AgF in Pm-3m, no. 221, (001) plane strained biaxially by +1% | GGA-PBEsol | energy relative to the unstrained cell 0.676 meV/atom | mean in-plane stress, positive in tension 1.113 GPa
CuAu-type Ga$_{0.5}$In$_{0.5}$As, (001) plane strained biaxially by +1% | GGA-PBEsol | energy relative to the unstrained cell 1.348 meV/atom | mean in-plane stress, positive in tension 0.865 GPa
ordered Ta$_{5}$Ge$_{1.5}$Si$_{1.5}$ in Fmm2, no. 42, [001] axis strained uniaxially by +3% | PET-OMat-S (machine-learned potential) | energy relative to the unstrained cell 13.59 meV/atom | uniaxial stress, positive in tension 8.689 GPa
Hf$_{6}$CoNi$_{3}$Si$_{6}$ in Cm, no. 8, +1.5% equibiaxial strain in (001), other strain components zero | GGA-PBEsol (remark: doubtful) | energy relative to the unstrained cell 8.350 meV/atom
FeNi$_{3}$B$_{4}$ in Pm, no. 6, shear strain of +1.8% between the [010] and [001] directions | GGA-PBE (remark: doubtful: it includes the strain energy of another functional's geometry) | energy relative to the unstrained cell 1.358 meV/atom
Ge$_{9}$SnSi$_{2}$ in Cm, no. 8, [010] axis strained uniaxially by +4.5% | r2SCAN meta-GGA | energy relative to the unstrained cell 17.72 meV/atom | uniaxial stress, positive in tension 5.462 GPa
half-Heusler MgCuSb, (001) plane strained biaxially by -0.75% | PET-MAD-S 1.6 (machine-learned potential) | energy relative to the unstrained cell 0.854 meV/atom | mean in-plane stress, positive in tension -0.932 GPa
InGaSe2, sheet, +3.2% uniaxial strain along a shortest lattice vector | GGA-PBE | energy relative to the unstrained cell 5.101 meV/atom | uniaxial stress, positive in tension 1.568 N/m
ZrSeTe in P-6m2, no. 187, [11-20] axis strained uniaxially by +2% | PBE+D3(BJ) | energy relative to the unstrained cell 1.582 meV/atom | uniaxial stress, positive in tension 1.040 GPa
D019 Ti$_{3}$Al, shear strain of +2.4% between the [0001] and [1-100] directions | DFT-LDA | energy relative to the unstrained cell 1.690 meV/atom | shear stress 1.458 GPa
Hf$_{4}$CN$_{3}$ in Cmmm, no. 65, +1% equibiaxial strain in (001), other strain components zero | PET-MAD-S 1.6 (machine-learned potential) | energy relative to the unstrained cell 3.884 meV/atom | mean in-plane stress, positive in tension 5.122 GPa
YScInN$_{3}$ in I4mm, no. 107, (100) plane strained biaxially by -2% | SCAN | energy relative to the unstrained cell 15.11 meV/atom | mean in-plane stress, positive in tension -8.840 GPa